- NbRbOBr₂Cl₂ (#5): HSE06 hybrid DFT calculated E_gap 3.03 eV
- Ca4AsPO (I4mm): HSE06 hybrid DFT calculated E_gap 2.03 eV
- BeNa₂GeSe₄ (#82): HSE06 hybrid DFT calculated E_gap 2.95 eV
- BaO₃ (#41): GW (G0W0 from r2SCAN) calculated E_gap 5.63 eV
- Rh₂FeTa (#123): r2SCAN meta-GGA calculated E_gap 0.00 eV
- CaAl9ZrO15(BO3) (P63/m): HSE06 hybrid DFT calculated E_gap 6.68 eV
- Sr2SmPaO6 (P21/c): HSE06 hybrid DFT (remark: 4f levels left out) calculated E_gap 5.42 eV
- NiCrB₃ (#63): r2SCAN meta-GGA calculated E_gap 0.00 eV
- SrZnSnSe4 (Ama2): HSE06 hybrid DFT calculated E_gap 2.69 eV [experimental value: SrZnSnSe4 (orthorhombic): band gap = 1.82 eV]
- CrTl₅Br₈ (#65): r2SCAN+U+rVV10 calculated E_gap 1.42 eV
- PdZnAg₂F₆ (#14): HSE06 hybrid DFT calculated E_gap 3.27 eV
- C6H4O2N2 (P-1): HSE06 hybrid DFT calculated E_gap 2.68 eV
- RbLiUBr5 (C2/c): HSE06 hybrid DFT calculated E_gap 3.01 eV
- PaCs₄O₅ (#2): r2SCAN meta-GGA calculated E_gap 0.10 eV
- Ba₄P₂Se (#141): HSE06 hybrid DFT calculated E_gap 1.39 eV
- Co₂Fe₃NbP₆O₂₄ (#146): HSE06 hybrid DFT calculated E_gap 3.71 eV
- SrSbF₇ (#2): HSE06 hybrid DFT calculated E_gap 6.25 eV
- AuMn₂N (#194): r2SCAN meta-GGA calculated E_gap 0.00 eV
- GaLa₂SbO₇ (#74): HSE06 hybrid DFT calculated E_gap 3.94 eV
- RhLaAsN (#129): HSE06 hybrid DFT calculated E_gap 0.00 eV
- Cr₇Ba₂O₁₄ (#166): r2SCAN+U calculated E_gap 0.00 eV
- Gd2MgGe2 (P4/mbm): HSE06 hybrid DFT calculated E_gap 0.00 eV
- SnIn₂Sb₃ (#9): r2SCAN+rVV10 calculated E_gap 0.00 eV
- Cu2Al2TeS3 (C2): HSE06 hybrid DFT calculated E_gap 2.38 eV